Simulation summary

With r2SCAN+rVV10//rev-vdW-DF2, we obtain for the conversion of Si2H6* + F* to SiH3SiH2* + HF* on the Si termination of C49-TiSi2(021) (cell axes a < c < b) (remark: not checked against measurements) a ΔE_r (each adsorbed species calculated separately) of 0.34 eV.

Calculations on CHC* dissociation into CH* and C* on the Al/Co-terminated CoAl(110) surface with rev-vdW-DF2 (remark: not checked against measurements) yield a ΔE_r (each adsorbed species calculated separately) of 0.10 eV.

Calculations on the reaction cyclo[CH2CH2CHCHCH]* → CpH* + H* on W(110) with RPBE//rev-vdW-DF2 (remark: not checked against measurements) yield a ΔE_r (each adsorbed species calculated separately) of -0.57 eV.

With HSE06-D3(BJ)//r2SCAN+rVV10, we obtain for the reaction [C4H8O]H* + Hf(NMe2)4 → [C4H8O]Hf(NMe2)3* + HNMe2 (Hf(NMe2)4 = tetrakis(dimethylamido)hafnium) at a full inhibitor layer of butanal (bound by butanal + H* → C4H9O*; 3.0 per nm²) on hydroxylated monoclinic ZrO2 (-111) surface with a bridging OH density of 4.5 nm⁻² (surface cell area 1.33 nm²) (remark: not checked against measurements) a reaction energy from the separated reactants to the adsorbed products of -1.16 eV and a net reaction energy with reactants and products at infinite separation of -0.52 eV.

Calculations on Al(acac)* → Al* + acac* on the Ir(111) surface (acac: acetylacetonate) with optB88-vdW//rev-vdW-DF2 (remark: this method puts whole depositions too far uphill) yield a ΔE_r (each adsorbed species calculated separately) of 1.68 eV.

Calculations on the reaction Cl* + H* → HCl(g) (recombinative desorption) at neighbouring atoms of two dimers in one row (Ge-Cl and Ge-H) on otherwise H-terminated Ge(001)-(2×1) with one P atom as the dimer partner of the first atom (P with no H attached, in-plane cell area 2.56 nm2) with r2SCAN+rVV10 (remark: not checked against measurements) yield a ΔE_rxn (separated products) of 2.25 eV, a reaction energy, final state = products on the surface before desorption of 1.88 eV and a desorption energy of the gaseous product of 0.37 eV.

With rev-vdW-DF2, we obtain for the reaction CH3CCH2* → CH2CCH2* + H* on Al/Ir-terminated IrAl(110) (remark: not checked against measurements) a ΔE_r (each adsorbed species calculated separately) of -0.03 eV.

Calculations on the reaction SiH2Cl2* → SiHCl2* + H* on Co/Si-terminated CoSi(100) precovered with 20.5 Co per nm² (1.17 nm² cell) with optB88-vdW//rev-vdW-DF2 (remark: not checked against measurements; it may split as it lands; an adsorbed state may be short-lived) yield a ΔE_r (each adsorbed species calculated separately) of -1.95 eV.